Computed values

r2SCAN gives Nb$_{12}$MoW$_{3}$ intermetallic (No. 139) a cell length a of 9.230 Å, a cell length c of 6.506 Å, a D$_{calc}$ of 10.56 g/cm³, an average nearest-neighbour interatomic distance of 2.819 Å, a shortest Mo–neighbor distance in the first coordination shell of 2.819 Å and a first-shell Mo bond distance (max.) of 2.819 Å.

PBEsol predicts that SmTi2FeN (P4/mmm) (at 3 GPa) has a cell length a of 3.988 Å, a cell length c of 4.737 Å, a D$_{calc}$ of 6.962 g/cm³ and an average nearest-neighbour interatomic distance of 2.234 Å.

r2SCAN gives Sr4Ca2SnGeSe8 (C2/m) a cell length a of 14.92 Å, a lattice constant b of 8.628 Å, a cell length c of 8.631 Å, a D$_{calc}$ of 4.581 g/cm³, an average nearest-neighbour interatomic distance of 3.010 Å and an angle β between the conventional lattice vectors a and c of 125.1 degrees.

HSE06 gives Ag2CdZn3Ga2S8 (P1) (at 8 GPa) a cell length a of 6.261 Å, a lattice constant b of 6.477 Å, a cell length c of 7.709 Å, a D$_{calc}$ of 4.888 g/cm³, an average nearest-neighbour interatomic distance of 2.278 Å and a shortest Ag–neighbor distance in the first coordination shell of 2.430 Å.

r2SCAN gives CsCl-type AlIr ((111) biaxial strain, ε = +1.5%) a cell length a of 3.014 Å, a D$_{calc}$ of 13.29 g/cm³, an average nearest-neighbour interatomic distance of 2.567 Å, a shortest Al–neighbor distance in the first coordination shell of 2.567 Å, a first-shell Al bond distance (max.) of 2.625 Å and a strain component in the direction normal to (111) of -0.978 %. When unstrained AlIr (B2, Pm-3m) is measured, a = 2.987 Å (Ir-rich, nominal 49 at.% Al, powder metallurgy alloy, XRD). When unstrained AlIr (Pm-3m) is measured, the density is 13.709 g/cm³ (X-ray).

r2SCAN predicts that Ga$_{2}$InNAsP (No. 6) (Pm ordering, 67% unlike pairs) has a cell length a of 6.589 Å, a lattice constant b of 3.801 Å, a cell length c of 9.299 Å, a D$_{calc}$ of 5.335 g/cm³, an average nearest-neighbour interatomic distance of 2.205 Å and an angle β between the conventional lattice vectors a and c of 90.03 degrees.

r2SCAN predicts that SrCa$_{4}$Ag$_{5}$ intermetallic (No. 123) has a cell length a of 3.751 Å, a cell length c of 18.45 Å, a D$_{calc}$ of 5.036 g/cm³, an average nearest-neighbour interatomic distance of 3.204 Å, a shortest Sr–neighbor distance in the first coordination shell of 3.384 Å and a first-shell Sr bond distance (max.) of 3.819 Å.

r2SCAN gives CrPt2Cd (P4/mmm) (+2.4% uniaxial strain along [110]) a cell length a of 2.875 Å, a cell length c of 7.654 Å, a D$_{calc}$ of 14.56 g/cm³, an average nearest-neighbour interatomic distance of 2.715 Å, a shortest Pt–neighbor distance in the first coordination shell of 2.662 Å and a first-shell Pt bond distance (max.) of 2.925 Å.